First-principles data

Q: What does DFT-r2SCAN give for Hf2ZnGe (hafnium zinc germanide) (space group P2_1/m)?
A: The Ge quadrupolar coupling constant CQ (absolute value) is 9.28 MHz and the highest NQR transition frequency for Ge is 1.49 MHz.

Q: What does r2SCAN+rVV10 give for ZrTiSe4 (zirconium titanium selenide) (space group P2/m)?
A: The Ti quadrupolar coupling constant CQ (absolute value) is 10.2 MHz and the highest NQR transition frequency for Ti is 2.19 MHz.

Task: estimate the DFT-r2SCAN result for CoCaBN (space group P4/nmm).
Answer: Co quadrupolar coupling constant CQ (absolute value) 36.1 MHz, highest NQR transition frequency for Co 7.73 MHz, EFG Vzz (B) -2.33 ×10²¹ V/m², boron electric field gradient (EFG) asymmetry parameter 0.00, B quadrupolar coupling constant CQ (absolute value) 2.29 MHz and highest NQR transition frequency for B 1.14 MHz

Task: estimate the r2SCAN+U result for CrCa2AsO6 (space group P2_1/m).
Answer: As quadrupolar coupling constant CQ (absolute value) 93.0 MHz and highest NQR transition frequency for As 46.5 MHz

Task: estimate the DFT-r2SCAN result for the Mn-Pt-Zn compound MnPt6Zn (space group P4/mmm).
Answer: Zn quadrupolar coupling constant CQ (absolute value) 0.419 MHz and highest NQR transition frequency for Zn 0.126 MHz

Task: estimate the r2SCAN+rVV10 result for Sr3LaY3Te8 (strontium lanthanum yttrium telluride) (space group R-3m).
Answer: La quadrupolar coupling constant CQ (absolute value) 2.16 MHz, highest NQR transition frequency for La 0.462 MHz, EFG Vzz (Y) 1.49 ×10²¹ V/m² and yttrium electric field gradient (EFG) asymmetry parameter 0.93

Q: What does DFT-r2SCAN give for CuInHfSe3 (copper indium hafnium selenide) (space group Cmcm)?
A: The In quadrupolar coupling constant CQ (absolute value) is 29.3 MHz, the highest NQR transition frequency for In is 4.80 MHz, the EFG Vzz (Hf) is 6.81 ×10²¹ V/m², the hafnium electric field gradient (EFG) asymmetry parameter is 0.75, the Hf quadrupolar coupling constant CQ (absolute value) is 555 MHz and the highest NQR transition frequency for Hf is 112 MHz.

Task: estimate the r2SCAN+rVV10 result for Cs3RbMg2Br8 (cesium rubidium magnesium bromide) (space group P-3m1).
Answer: Mg quadrupolar coupling constant CQ (absolute value) 5.20 MHz and highest NQR transition frequency for Mg 1.56 MHz